Relaxed structures from a DFT study of the reaction O-H* + WF6 → O-WF5* + HF (first ligand exchange) on hydroxylated bixbyite In2O3(111), with 3.4 bridging OH per nm²

They can include metastable forms and reference structures, such as a clean host or a free molecule. Learned potentials proposed many of the starting structures, and made any amorphous part.

A slab (F5H11In48O78W), relaxed in r2SCAN+rVV10 with the first 49 atoms held:
143
Lattice="14.3236 0 0 -7.1618 12.4046 0 0 0 27.5" pbc="T T F"
H 4.276 0.312 6.001
H 11.913 3.546 6
H 5.291 8.563 6
H 0.086 6.326 6.257
H -1.729 9.163 6.256
H 1.632 9.319 6.257
O 4.125 0.157 6.938
O 12.12 3.493 6.937
O 5.232 8.755 6.94
O -0.043 6.332 7.211
O 1.694 9.202 7.21
O -1.659 9.272 7.21
O 3.449 5.996 7.622
O -3.696 6.416 7.621
O 0.241 12.394 7.621
O 8.838 3.029 7.812
O 5.363 3.233 7.812
O 7.277 6.14 7.812
O 10.528 0.13 7.859
O 2.008 3.218 7.858
O 8.942 9.052 7.859
In -1.904 5.331 8.169
In 3.492 8.091 8.17
In -1.595 11.385 8.169
In 3.666 1.933 8.328
In 7.031 1.986 8.265
In 10.812 2.209 8.328
In 9.084 5.096 8.264
In 5.364 5.319 8.264
In 7 8.26 8.328
In -0.003 8.269 8.389
In 1.7 5.216 8.525
In -3.497 8.32 8.525
In 1.79 11.269 8.525
In 0.347 2.245 8.673
In -5.394 10.978 8.673
In 5.04 11.583 8.672
O 1.87 0.644 8.817
O 12.826 1.298 8.816
O 6.782 10.46 8.818
O -0.257 4.351 9.133
O 3.517 10.007 9.134
O -3.268 10.448 9.133
O 5.279 0.783 9.196
O 11.002 4.181 9.196
O 5.198 7.437 9.195
O -1.653 7.294 9.305
O 1.667 7.327 9.305
O -0.021 10.185 9.306
O 7.333 2.224 10.337
O 5.461 4.941 10.322
O 8.725 5.181 10.339
O 3.477 2.354 10.515
O 7.452 8.208 10.525
O 10.543 1.827 10.558
O 1.943 4.891 10.683
O -3.909 8.266 10.685
O 1.955 11.649 10.718
O 0.304 2.032 10.836
O -5.563 11.142 10.838
O 5.255 11.649 10.846
In 12.557 1.357 11.13
In 2.061 0.874 11.151
In 5.401 1.302 11.191
In 10.497 4.027 11.21
In 5.572 7.069 11.206
In 6.887 10.183 11.164
In 0.01 4.154 11.304
In -3.586 10.327 11.302
In 3.571 10.327 11.321
In 7.163 4.111 11.368
In 3.819 4.23 11.452
In 1.791 6.939 11.457
In 8.905 6.971 11.462
In -2.061 7.385 11.454
In 0.266 10.483 11.473
In 8.76 1.176 11.55
O -0.285 6.262 11.772
O 1.89 9.034 11.793
O -1.608 9.532 11.765
O -1.918 3.395 11.924
O 5.196 9.044 11.942
O -3.266 12.385 11.931
O 6.862 0.073 12.122
O 10.841 5.91 12.131
O 3.767 6.423 12.109
O 5.585 3.048 12.369
O 8.891 3.251 12.4
O 7.002 6.014 12.373
O 1.653 0.996 13.289
O 12.731 0.961 13.258
O 7.202 10.477 13.295
O 0.284 3.967 13.477
O 3.32 4.093 13.455
O 9.028 7.46 13.464
O -3.907 10.179 13.451
O 3.603 10.682 13.512
O 9.072 0.728 13.663
O 1.492 7 13.806
O -1.867 7.618 13.782
O 0.342 10.25 13.802
In -1.797 9.675 13.946
In -0.333 6.054 13.958
In 2.089 9.097 13.997
In -1.649 3.094 14.081
In 5.381 9.41 14.111
In -3.725 12.346 14.087
In -7.116 12.394 14.206
In 7.122 0.067 14.284
In 10.995 0.228 14.324
In 3.506 6.071 14.319
In 10.66 6.336 14.328
In 5.2 3.203 14.443
In 8.952 2.946 14.487
In 1.897 2.951 14.47
In 7.287 6.282 14.45
In 8.758 9.28 14.452
O 3.817 8.133 14.702
O -1.983 5.073 14.781
O -1.891 11.591 14.761
O 7.008 2.167 14.859
O 10.926 2.289 14.928
O 8.964 5.036 14.89
O 5.468 5.255 14.885
O 3.667 1.846 15.022
O 6.932 8.295 15.033
O 5.543 11.459 15.337
O 0.039 1.95 15.385
O -5.466 11.41 15.389
O 2.183 4.799 15.685
O -4.08 8.131 15.674
H -0.103 1.963 16.338
F 1.903 9.7 16.28
H 5.463 11.395 16.296
H -5.39 11.538 16.341
O 0.608 11.944 16.384
F 3.133 12.111 16.439
H 2.311 4.804 16.637
H -4.158 8.021 16.626
W 1.742 11.207 17.468
F 3.299 10.443 18.248
F 0.601 10.207 18.504
F 8.958 0.141 18.729

A slab (F6H12In48O78W), relaxed in r2SCAN+rVV10 with the first 49 atoms held:
145
Lattice="14.3236 0 0 -7.1618 12.4046 0 0 0 27.5" pbc="T T F"
H 4.276 0.312 6.001
H 11.913 3.546 6
H 5.291 8.563 6
H 0.086 6.326 6.257
H -1.729 9.163 6.256
H 1.632 9.319 6.257
O 4.125 0.157 6.938
O 12.12 3.493 6.937
O 5.232 8.755 6.94
O -0.043 6.332 7.211
O 1.694 9.202 7.21
O -1.659 9.272 7.21
O 3.449 5.996 7.621
O -3.697 6.417 7.621
O 0.241 12.394 7.621
O 8.838 3.029 7.812
O 5.363 3.233 7.812
O 7.277 6.14 7.812
O 10.528 0.131 7.859
O 2.008 3.218 7.858
O 8.942 9.053 7.859
In -1.904 5.331 8.169
In 3.492 8.091 8.17
In -1.595 11.385 8.169
In 3.666 1.933 8.328
In 7.031 1.986 8.265
In 10.812 2.209 8.328
In 9.084 5.096 8.264
In 5.364 5.319 8.264
In 7 8.26 8.328
In -0.003 8.269 8.389
In 1.7 5.216 8.525
In -3.497 8.32 8.525
In 1.79 11.269 8.525
In 0.347 2.245 8.673
In -5.394 10.978 8.673
In 5.04 11.583 8.672
O 1.87 0.644 8.817
O 12.826 1.298 8.816
O 6.782 10.46 8.818
O -0.257 4.351 9.133
O 3.517 10.007 9.134
O -3.268 10.448 9.133
O 5.279 0.783 9.196
O 11.002 4.181 9.196
O 5.197 7.437 9.195
O -1.653 7.294 9.305
O 1.667 7.327 9.305
O -0.021 10.185 9.306
O 7.319 2.251 10.322
O 5.483 4.964 10.333
O 8.733 5.252 10.342
O 10.555 1.84 10.522
O 3.487 2.356 10.513
O 7.451 8.208 10.565
O 1.96 4.876 10.676
O -3.92 8.279 10.72
O 1.938 11.65 10.679
O 0.29 2.016 10.841
O -5.564 11.143 10.857
O 5.269 11.641 10.852
In 2.065 0.883 11.164
In 5.432 1.3 11.2
In 12.534 1.347 11.17
In 10.499 4.068 11.211
In 5.587 7.071 11.214
In 6.898 10.183 11.182
In 0.013 4.123 11.299
In 3.544 10.345 11.283
In -3.547 10.355 11.286
In 7.185 4.146 11.36
In 1.794 6.92 11.442
In 8.762 1.199 11.464
In 3.836 4.223 11.452
In -2.039 7.397 11.451
In 0.24 10.491 11.467
In 8.897 7.012 11.573
O -0.278 6.214 11.729
O 1.869 9.027 11.757
O -1.612 9.54 11.783
O 3.911 0.009 11.923
O 5.181 9.059 11.927
O -1.941 3.399 11.955
O 6.881 0.058 12.141
O 3.784 6.422 12.107
O 10.779 5.97 12.176
O 5.615 3.06 12.365
O 8.893 3.313 12.362
O 7.037 6.044 12.43
O 12.684 0.917 13.295
O 1.663 0.963 13.302
O -3.85 10.253 13.412
O 7.204 10.358 13.405
O 3.525 10.709 13.439
O 9.134 0.841 13.47
O 0.292 3.908 13.465
O 3.341 4.073 13.453
O 8.901 7.496 13.72
O -1.769 7.555 13.661
O 1.512 6.959 13.762
O 0.321 10.177 13.823
In -0.295 5.984 13.922
In 2.053 9.079 13.935
In 5.233 9.543 14.033
In -1.822 9.614 14.034
In -1.658 3.027 14.115
In -3.628 12.378 14.091
In -7.139 12.379 14.217
In 3.515 6.056 14.302
In -3.572 6.34 14.341
In 0.156 12.389 14.337
In 9.004 2.891 14.436
In 5.25 3.159 14.441
In 10.835 0.178 14.486
In 1.913 2.929 14.466
In 7.376 6.09 14.539
In -5.376 9.397 14.53
O 3.769 8.16 14.664
O -1.939 5.035 14.79
O 9.119 4.966 14.836
O -1.789 11.591 14.781
O 7.064 2.119 14.872
O 5.49 5.229 14.868
O 3.696 1.853 15.033
O 10.936 2.24 15.04
O 6.526 8.303 15.292
O 5.439 11.462 15.344
O 0.051 1.924 15.396
O -5.432 11.462 15.38
O -3.474 8.397 15.451
O 2.188 4.802 15.667
O 1.917 11.9 15.682
H -0.085 1.915 16.35
H 5.554 11.22 16.277
H -5.474 11.444 16.345
H -3.569 8.393 16.411
H 2.332 4.807 16.618
F 8.538 8.906 16.623
H 1.862 11.928 16.641
F 7.631 6.683 16.702
W 6.615 8.368 17.114
F 4.887 9.124 17.131
F 6.834 10.257 17.409
F 5.524 6.993 17.713
F 7.46 8.212 18.767

A slab (F6H12In48O78W), relaxed in r2SCAN+rVV10 with the first 49 atoms held:
145
Lattice="14.3236 0 0 -7.1618 12.4046 0 0 0 27.5" pbc="T T F"
H 4.276 0.312 6.001
H 11.913 3.546 6
H 5.291 8.563 6
H 0.086 6.326 6.257
H -1.729 9.163 6.256
H 1.632 9.319 6.257
O 4.125 0.157 6.938
O 12.12 3.493 6.937
O 5.232 8.755 6.94
O -0.043 6.332 7.211
O 1.694 9.202 7.21
O -1.659 9.272 7.21
O 3.449 5.996 7.621
O -3.697 6.417 7.621
O 0.241 12.394 7.621
O 8.838 3.029 7.812
O 5.363 3.233 7.812
O 7.277 6.14 7.812
O 10.528 0.131 7.859
O 2.008 3.218 7.858
O 8.942 9.053 7.859
In -1.904 5.331 8.169
In 3.492 8.091 8.17
In -1.595 11.385 8.169
In 3.666 1.933 8.328
In 7.031 1.986 8.265
In 10.812 2.209 8.328
In 9.084 5.096 8.264
In 5.364 5.319 8.264
In 7 8.26 8.328
In -0.003 8.269 8.389
In 1.7 5.216 8.525
In -3.497 8.32 8.525
In 1.79 11.269 8.525
In 0.347 2.245 8.673
In -5.394 10.978 8.673
In 5.04 11.583 8.672
O 1.87 0.644 8.817
O 12.826 1.298 8.816
O 6.782 10.46 8.818
O -0.257 4.351 9.133
O 3.517 10.007 9.134
O -3.268 10.448 9.133
O 5.279 0.783 9.196
O 11.002 4.181 9.196
O 5.197 7.437 9.195
O -1.653 7.294 9.305
O 1.667 7.327 9.305
O -0.021 10.185 9.306
O 7.324 2.224 10.336
O 5.456 4.94 10.323
O 8.725 5.189 10.337
O 3.484 2.354 10.513
O 7.45 8.211 10.526
O 10.542 1.829 10.556
O 1.942 4.886 10.681
O -3.904 8.272 10.688
O 1.959 11.649 10.717
O 0.303 2.028 10.835
O -5.562 11.141 10.842
O 5.256 11.65 10.845
In 2.068 0.875 11.148
In 12.555 1.359 11.133
In 5.403 1.297 11.195
In 10.501 4.031 11.214
In 5.568 7.068 11.206
In 6.886 10.181 11.17
In 0.009 4.148 11.307
In -3.582 10.331 11.31
In 3.58 10.333 11.317
In 7.16 4.119 11.362
In 8.754 1.182 11.535
In 3.816 4.225 11.456
In 1.785 6.932 11.452
In 8.904 6.978 11.468
In -2.063 7.387 11.457
In 0.264 10.487 11.459
O -0.291 6.259 11.764
O 1.887 9.041 11.784
O -1.595 9.536 11.782
O -1.917 3.391 11.93
O 5.186 9.037 11.945
O -3.26 12.383 11.935
O 6.86 0.056 12.128
O 10.835 5.915 12.135
O 3.761 6.42 12.109
O 5.595 3.043 12.376
O 8.878 3.262 12.386
O 7 6.02 12.372
O 12.722 0.946 13.264
O 1.678 1.015 13.274
O 7.173 10.481 13.299
O 0.287 3.972 13.476
O 3.316 4.081 13.456
O 9.023 7.481 13.468
O -3.898 10.187 13.456
O 3.639 10.688 13.529
O 9.055 0.733 13.625
O 1.484 6.992 13.785
O -1.867 7.622 13.78
O 0.371 10.235 13.873
In -0.341 6.05 13.953
In 2.1 9.085 13.953
In -1.799 9.674 13.964
In -1.639 3.097 14.102
In 5.365 9.397 14.123
In -3.714 12.349 14.105
In 0.074 0.008 14.178
In 7.153 0.045 14.298
In 10.965 0.265 14.294
In 3.492 6.055 14.318
In 10.654 6.348 14.335
In 5.2 3.201 14.447
In 1.892 2.948 14.49
In 8.93 2.979 14.47
In 7.277 6.297 14.451
In 8.755 9.299 14.469
O 3.781 8.123 14.696
O -1.988 5.083 14.78
O -1.868 11.594 14.769
O 7.01 2.163 14.904
O 10.892 2.331 14.854
O 8.949 5.058 14.888
O 5.461 5.258 14.876
O 3.675 1.848 15.033
O 6.918 8.304 15.029
O 0.029 1.952 15.351
O -5.458 11.414 15.355
O 5.659 11.465 15.451
O 2.177 4.805 15.682
O -4.079 8.144 15.672
H -0.158 1.819 16.292
H -5.585 11.572 16.301
F 3.376 12.056 16.318
O 0.745 12.154 16.436
H 2.286 4.815 16.637
H -4.138 8.058 16.628
H 1.717 12.097 16.565
H 7.615 0.538 16.911
F 4.371 9.918 16.861
F 12.308 0.994 17.274
W 5.291 11.518 17.26
F 7.107 12.159 17.397
F 6.186 10.288 18.322
F 4.118 11.695 18.696

A slab (F6H12In48O78W), relaxed in r2SCAN+rVV10 with the first 49 atoms held:
145
Lattice="14.3236 0 0 -7.1618 12.4046 0 0 0 27.5" pbc="T T F"
H 4.276 0.312 6.001
H 11.913 3.546 6
H 5.291 8.563 6
H 0.086 6.326 6.257
H -1.729 9.163 6.256
H 1.632 9.319 6.257
O 4.125 0.157 6.938
O 12.12 3.493 6.937
O 5.232 8.755 6.94
O -0.043 6.332 7.211
O 1.694 9.202 7.21
O -1.659 9.272 7.21
O 3.449 5.996 7.621
O -3.697 6.417 7.621
O 0.241 12.394 7.621
O 8.838 3.029 7.812
O 5.363 3.233 7.812
O 7.277 6.14 7.812
O 10.528 0.131 7.859
O 2.008 3.218 7.858
O 8.942 9.053 7.859
In -1.904 5.331 8.169
In 3.492 8.091 8.17
In -1.595 11.385 8.169
In 3.666 1.933 8.328
In 7.031 1.986 8.265
In 10.812 2.209 8.328
In 9.084 5.096 8.264
In 5.364 5.319 8.264
In 7 8.26 8.328
In -0.003 8.269 8.389
In 1.7 5.216 8.525
In -3.497 8.32 8.525
In 1.79 11.269 8.525
In 0.347 2.245 8.673
In -5.394 10.978 8.673
In 5.04 11.583 8.672
O 1.87 0.644 8.817
O 12.826 1.298 8.816
O 6.782 10.46 8.818
O -0.257 4.351 9.133
O 3.517 10.007 9.134
O -3.268 10.448 9.133
O 5.279 0.783 9.196
O 11.002 4.181 9.196
O 5.197 7.437 9.195
O -1.653 7.294 9.305
O 1.667 7.327 9.305
O -0.021 10.185 9.306
O 7.327 2.229 10.335
O 5.459 4.942 10.323
O 8.725 5.187 10.337
O 3.477 2.351 10.519
O 7.452 8.212 10.526
O 10.546 1.83 10.552
O 1.944 4.889 10.684
O -3.908 8.27 10.686
O 1.954 11.649 10.71
O 0.305 2.032 10.837
O -5.563 11.142 10.843
O 5.256 11.649 10.846
In 12.558 1.356 11.131
In 2.059 0.874 11.162
In 5.4 1.302 11.192
In 10.498 4.031 11.21
In 5.571 7.07 11.207
In 6.886 10.185 11.17
In 0.01 4.153 11.305
In -3.587 10.329 11.305
In 3.571 10.325 11.316
In 7.164 4.117 11.368
In 8.758 1.182 11.529
In 3.819 4.229 11.456
In 1.791 6.937 11.457
In 8.904 6.975 11.463
In -2.061 7.386 11.454
In 0.265 10.483 11.464
O -0.286 6.26 11.773
O 1.888 9.031 11.785
O -1.612 9.533 11.766
O -1.918 3.395 11.923
O 5.198 9.042 11.944
O -3.265 12.385 11.943
O 6.856 0.068 12.119
O 10.841 5.914 12.131
O 3.767 6.421 12.114
O 5.589 3.048 12.37
O 8.889 3.263 12.394
O 7.003 6.019 12.373
O 1.653 0.989 13.305
O 12.734 0.96 13.259
O 7.191 10.485 13.31
O 0.285 3.963 13.479
O 3.323 4.086 13.459
O 9.031 7.469 13.465
O -3.9 10.189 13.465
O 3.598 10.676 13.493
O 9.08 0.741 13.612
O 1.492 7 13.805
O -1.865 7.622 13.786
O 0.342 10.251 13.784
In -1.793 9.679 13.945
In -0.333 6.052 13.959
In 2.093 9.098 13.986
In -1.651 3.093 14.08
In 5.372 9.415 14.116
In -3.714 12.344 14.1
In -7.128 12.396 14.23
In 7.17 0.046 14.275
In 10.985 0.224 14.311
In 3.507 6.068 14.323
In 10.659 6.338 14.328
In 5.209 3.194 14.444
In 1.898 2.946 14.474
In 8.953 2.945 14.48
In 7.286 6.284 14.451
In 8.756 9.283 14.461
O 3.813 8.133 14.709
O -1.984 5.074 14.779
O -1.87 11.59 14.806
O 7.017 2.145 14.862
O 10.923 2.288 14.919
O 8.962 5.037 14.886
O 5.471 5.248 14.884
O 3.674 1.841 15.031
O 6.927 8.296 15.033
O 0.037 1.949 15.394
O -5.475 11.406 15.404
O 5.487 11.477 15.358
O 2.182 4.797 15.684
O -4.084 8.132 15.682
F 1.834 9.74 16.235
F 2.694 12.148 16.178
H -0.112 1.961 16.346
H 5.352 11.381 16.311
H -5.413 11.522 16.358
O 0.438 11.863 16.467
H 2.297 4.811 16.639
H -4.178 8.011 16.631
H -0.453 11.753 16.83
W 1.837 11.085 17.614
F 3.706 10.797 17.762
F 9.385 0.16 18.631
F 1.949 9.557 18.659
F 0.268 11.088 18.656

A slab (F6H12In48O78W), relaxed in r2SCAN+rVV10 with the first 49 atoms held:
145
Lattice="14.3236 0 0 -7.1618 12.4046 0 0 0 27.5" pbc="T T F"
H 4.276 0.312 6.001
H 11.913 3.546 6
H 5.291 8.563 6
H 0.086 6.326 6.257
H -1.729 9.163 6.256
H 1.632 9.319 6.257
O 4.125 0.157 6.938
O 12.12 3.493 6.937
O 5.232 8.755 6.94
O -0.043 6.332 7.211
O 1.694 9.202 7.21
O -1.659 9.272 7.21
O 3.449 5.996 7.622
O -3.696 6.416 7.621
O 0.241 12.394 7.621
O 8.838 3.029 7.812
O 5.363 3.233 7.812
O 7.277 6.14 7.812
O 10.528 0.13 7.859
O 2.008 3.218 7.858
O 8.942 9.052 7.859
In -1.904 5.331 8.169
In 3.492 8.091 8.17
In -1.595 11.385 8.169
In 3.666 1.933 8.328
In 7.031 1.986 8.265
In 10.812 2.209 8.328
In 9.084 5.096 8.264
In 5.364 5.319 8.264
In 7 8.26 8.328
In -0.003 8.269 8.389
In 1.7 5.216 8.525
In -3.497 8.32 8.525
In 1.79 11.269 8.525
In 0.347 2.245 8.673
In -5.394 10.978 8.673
In 5.04 11.583 8.672
O 1.87 0.644 8.817
O 12.826 1.298 8.816
O 6.782 10.46 8.818
O -0.257 4.351 9.133
O 3.517 10.007 9.134
O -3.268 10.448 9.133
O 5.279 0.783 9.196
O 11.002 4.181 9.196
O 5.198 7.437 9.195
O -1.653 7.294 9.305
O 1.667 7.327 9.305
O -0.021 10.185 9.306
O 7.319 2.251 10.322
O 5.48 4.962 10.332
O 8.734 5.252 10.342
O 10.556 1.841 10.522
O 3.486 2.355 10.513
O 7.451 8.208 10.564
O 1.959 4.876 10.676
O -3.921 8.279 10.72
O 1.94 11.652 10.678
O 0.29 2.016 10.841
O -5.563 11.142 10.857
O 5.271 11.641 10.852
In 2.065 0.882 11.165
In 5.431 1.298 11.2
In 12.534 1.347 11.17
In 10.5 4.07 11.212
In 5.585 7.07 11.214
In 6.898 10.182 11.182
In 0.012 4.124 11.299
In 3.547 10.346 11.283
In -3.549 10.353 11.288
In 7.184 4.145 11.359
In 1.793 6.92 11.442
In 8.763 1.2 11.463
In 3.835 4.223 11.452
In -2.041 7.397 11.453
In 0.244 10.493 11.464
In 8.895 7.012 11.572
O -0.28 6.216 11.731
O 1.872 9.027 11.755
O -1.61 9.542 11.777
O 3.91 0.006 11.926
O 5.181 9.059 11.928
O -1.941 3.4 11.954
O 6.882 0.059 12.14
O 3.783 6.421 12.107
O 10.779 5.972 12.181
O 5.614 3.058 12.364
O 8.893 3.314 12.362
O 7.03 6.039 12.428
O 12.683 0.918 13.295
O 1.663 0.963 13.301
O -3.844 10.244 13.42
O 7.205 10.36 13.404
O 3.528 10.71 13.439
O 9.136 0.843 13.469
O 0.292 3.91 13.466
O 3.341 4.073 13.453
O 8.884 7.498 13.71
O -1.769 7.565 13.667
O 1.511 6.961 13.762
O 0.329 10.184 13.815
In -0.297 5.988 13.924
In 2.057 9.08 13.933
In 5.236 9.544 14.033
In -1.807 9.621 14.02
In -1.659 3.03 14.114
In -3.629 12.374 14.094
In -7.139 12.38 14.216
In 3.514 6.056 14.302
In -3.579 6.342 14.349
In 0.159 12.392 14.336
In 9.005 2.893 14.436
In 5.249 3.158 14.439
In 10.836 0.179 14.486
In 1.912 2.928 14.465
In 7.371 6.092 14.538
In -5.376 9.392 14.533
O 3.772 8.159 14.663
O -1.941 5.037 14.787
O 9.113 4.967 14.839
O -1.786 11.59 14.78
O 7.065 2.12 14.871
O 5.488 5.228 14.87
O 3.696 1.851 15.032
O 10.936 2.242 15.04
O 6.525 8.312 15.299
O 5.44 11.464 15.345
O 0.052 1.924 15.395
O -5.427 11.463 15.376
O -3.509 8.347 15.464
O 2.188 4.802 15.666
O 1.918 11.902 15.681
H -0.083 1.915 16.349
H 5.557 11.223 16.278
H -5.465 11.448 16.341
H -3.64 8.326 16.419
H 2.332 4.809 16.617
F 8.532 8.934 16.633
H 1.864 11.927 16.64
F 7.65 6.699 16.698
W 6.616 8.372 17.121
F 4.878 9.103 17.141
F 6.811 10.262 17.422
F 5.546 6.98 17.724
F 7.466 8.221 18.772

A slab (H12In48O78), relaxed in r2SCAN+rVV10 with the first 49 atoms held:
138
Lattice="14.3236 0 0 -7.1618 12.4046 0 0 0 27.5" pbc="T T F"
H 4.276 0.312 6.001
H 11.913 3.546 6
H 5.291 8.563 6
H 0.086 6.326 6.257
H -1.729 9.163 6.256
H 1.632 9.319 6.257
O 4.125 0.157 6.938
O 12.12 3.493 6.937
O 5.232 8.755 6.94
O -0.043 6.332 7.211
O 1.694 9.202 7.21
O -1.659 9.272 7.21
O 3.449 5.996 7.622
O -3.696 6.416 7.621
O 0.241 12.394 7.621
O 8.838 3.029 7.812
O 5.363 3.233 7.812
O 7.277 6.14 7.812
O 10.528 0.13 7.859
O 2.008 3.218 7.858
O 8.942 9.052 7.859
In -1.904 5.331 8.169
In 3.492 8.091 8.17
In -1.595 11.385 8.169
In 3.666 1.933 8.328
In 7.031 1.986 8.265
In 10.812 2.209 8.328
In 9.084 5.096 8.264
In 5.364 5.319 8.264
In 7 8.26 8.328
In -0.003 8.269 8.389
In 1.7 5.216 8.525
In -3.497 8.32 8.525
In 1.79 11.269 8.525
In 0.347 2.245 8.673
In -5.394 10.978 8.673
In 5.04 11.583 8.672
O 1.87 0.644 8.817
O 12.826 1.298 8.816
O 6.782 10.46 8.818
O -0.257 4.351 9.133
O 3.517 10.007 9.134
O -3.268 10.448 9.133
O 5.279 0.783 9.196
O 11.002 4.181 9.196
O 5.198 7.437 9.195
O -1.653 7.294 9.305
O 1.667 7.327 9.305
O -0.021 10.185 9.306
O 7.323 2.221 10.334
O 5.434 4.936 10.323
O 8.712 5.199 10.32
O 10.545 1.847 10.54
O 3.476 2.341 10.531
O 7.465 8.205 10.509
O 1.942 4.908 10.697
O -3.92 8.262 10.682
O 1.962 11.644 10.698
O -5.562 11.144 10.846
O 5.275 11.65 10.848
O 0.279 2.019 10.859
In 2.055 0.876 11.175
In 5.436 1.262 11.221
In 12.523 1.334 11.183
In 10.493 4.041 11.197
In 5.567 7.043 11.195
In 6.893 10.174 11.156
In 7.144 4.121 11.337
In 0.013 4.156 11.3
In -3.596 10.326 11.301
In 3.58 10.286 11.278
In -2.067 7.384 11.448
In 8.771 1.179 11.504
In 3.804 4.217 11.472
In 1.79 6.972 11.503
In 8.897 6.973 11.458
In 0.26 10.455 11.466
O -1.652 9.519 11.74
O -0.295 6.258 11.785
O 1.912 9.047 11.818
O -1.929 3.384 11.943
O 5.232 8.999 11.903
O -3.262 12.383 11.957
O 10.833 5.91 12.13
O 3.769 6.417 12.142
O 6.935 0.061 12.182
O 5.595 3.035 12.377
O 8.865 3.347 12.362
O 6.999 6.012 12.37
O 1.615 0.97 13.32
O 7.167 10.487 13.312
O 12.544 0.983 13.405
O 3.743 10.629 13.368
O 0.292 3.963 13.475
O 3.325 4.082 13.478
O 9.012 7.463 13.469
O -3.923 10.196 13.477
O 9.227 0.994 13.559
O 0.23 10.103 13.678
O 1.483 7.038 13.844
O -1.905 7.586 13.799
In -1.836 9.659 13.939
In -0.33 6.062 13.967
In -1.618 3.068 14.06
In 2.105 9.323 14.137
In 5.375 9.353 14.061
In -3.681 12.335 14.119
In 7.12 12.398 14.222
In 3.462 6.097 14.33
In 10.648 6.329 14.313
In 8.808 2.975 14.411
In 5.204 3.159 14.448
In 7.267 6.276 14.444
In 0.224 12.275 14.382
In 1.896 2.934 14.466
In 8.737 9.287 14.462
In 3.597 12.369 14.512
O -1.996 5.019 14.781
O 3.77 8.18 14.786
O -1.808 11.581 14.783
O 6.995 2.053 14.904
O 8.948 5.027 14.917
O 5.458 5.234 14.89
O 3.651 1.83 15.047
O 6.914 8.283 15.04
O 10.855 2.412 15.23
O 0.007 1.964 15.407
O 1.949 11.336 15.361
O -5.529 11.401 15.409
O 5.448 11.466 15.432
O 2.151 4.783 15.703
O -4.115 8.115 15.686
H 10.955 2.841 16.09
H -0.099 1.973 16.364
H 5.492 11.298 16.379
H -5.448 11.511 16.362
H 2.343 4.75 16.645
H -4.184 8.019 16.64

A slab (F5H11In48O78W), relaxed in r2SCAN+rVV10 with the first 49 atoms held:
143
Lattice="14.3236 0 0 -7.1618 12.4046 0 0 0 27.5" pbc="T T F"
H 4.276 0.312 6.001
H 11.913 3.546 6
H 5.291 8.563 6
H 0.086 6.326 6.257
H -1.729 9.163 6.256
H 1.632 9.319 6.257
O 4.125 0.157 6.938
O 12.12 3.493 6.937
O 5.232 8.755 6.94
O -0.043 6.332 7.211
O 1.694 9.202 7.21
O -1.659 9.272 7.21
O 3.449 5.996 7.622
O -3.696 6.416 7.621
O 0.241 12.394 7.621
O 8.838 3.029 7.812
O 5.363 3.233 7.812
O 7.277 6.14 7.812
O 10.528 0.13 7.859
O 2.008 3.218 7.858
O 8.942 9.052 7.859
In -1.904 5.331 8.169
In 3.492 8.091 8.17
In -1.595 11.385 8.169
In 3.666 1.933 8.328
In 7.031 1.986 8.265
In 10.812 2.209 8.328
In 9.084 5.096 8.264
In 5.364 5.319 8.264
In 7 8.26 8.328
In -0.003 8.269 8.389
In 1.7 5.216 8.525
In -3.497 8.32 8.525
In 1.79 11.269 8.525
In 0.347 2.245 8.673
In -5.394 10.978 8.673
In 5.04 11.583 8.672
O 1.87 0.644 8.817
O 12.826 1.298 8.816
O 6.782 10.46 8.818
O -0.257 4.351 9.133
O 3.517 10.007 9.134
O -3.268 10.448 9.133
O 5.279 0.783 9.196
O 11.002 4.181 9.196
O 5.198 7.437 9.195
O -1.653 7.294 9.305
O 1.667 7.327 9.305
O -0.021 10.185 9.306
O 7.342 2.207 10.349
O 5.456 4.944 10.321
O 8.724 5.171 10.343
O 3.467 2.342 10.521
O 7.45 8.197 10.521
O 10.535 1.839 10.562
O 1.952 4.89 10.672
O -3.906 8.264 10.689
O 1.958 11.655 10.719
O 0.294 2.031 10.839
O -5.552 11.139 10.825
O 5.26 11.65 10.854
In 12.543 1.357 11.134
In 2.046 0.865 11.172
In 5.403 1.29 11.198
In 10.486 4.03 11.208
In 5.567 7.081 11.218
In 6.894 10.171 11.175
In 0.017 4.16 11.279
In -3.587 10.328 11.31
In 3.574 10.31 11.31
In 7.156 4.104 11.362
In 1.788 6.927 11.445
In 3.819 4.223 11.45
In 8.899 6.969 11.466
In -2.063 7.386 11.453
In 0.265 10.484 11.455
In 8.783 1.173 11.587
O -0.288 6.263 11.763
O 1.847 9.02 11.764
O -1.596 9.536 11.782
O -1.914 3.423 11.897
O 5.193 9.047 11.977
O -3.267 12.387 11.954
O 6.899 0.069 12.143
O 10.84 5.907 12.132
O 3.761 6.427 12.121
O 5.572 3.047 12.356
O 8.89 3.244 12.427
O 6.997 6.002 12.371
O 1.582 0.953 13.306
O 12.615 1.05 13.279
O 7.285 10.432 13.252
O 0.32 3.99 13.44
O 3.479 10.645 13.443
O 3.302 4.085 13.45
O 9.025 7.433 13.472
O -3.895 10.152 13.451
O 9.139 0.802 13.775
O 1.492 6.986 13.795
O -1.864 7.604 13.786
In -0.337 6.055 13.946
In 2.085 9.069 13.941
O 0.352 10.245 13.896
In -1.566 3.099 14.011
In -1.807 9.664 13.966
In -3.767 12.314 14.111
In 5.379 9.482 14.197
In 7.118 12.334 14.232
In 7.123 0.037 14.29
In 3.5 6.077 14.329
In 10.653 6.318 14.323
In 11.027 0.068 14.426
In 5.137 3.191 14.427
In 8.749 9.265 14.449
In 1.878 2.927 14.464
In 8.812 2.944 14.52
In 7.268 6.281 14.45
O 6.908 2.116 14.807
O -1.979 5.039 14.768
O 3.781 8.157 14.761
O -1.898 11.585 14.759
O 8.942 5.012 14.907
O 5.45 5.24 14.877
O 3.623 1.825 15.017
O 6.924 8.274 15.033
O 10.946 2.437 15.072
O 5.516 11.406 15.206
O -0.002 1.994 15.37
O -5.459 11.377 15.39
O 2.168 4.791 15.678
O -4.068 8.102 15.667
H 11.014 2.714 15.995
H -0.131 1.994 16.325
H -5.414 11.481 16.347
F 0.469 12.166 16.508
O 3.014 12.325 16.475
H 2.309 4.783 16.63
H -4.143 7.999 16.62
F 8.91 2.129 16.895
W 9.023 0.386 17.7
F 1.794 11.179 18.589
F 7.545 1.004 18.697
F 10.212 1.073 18.929
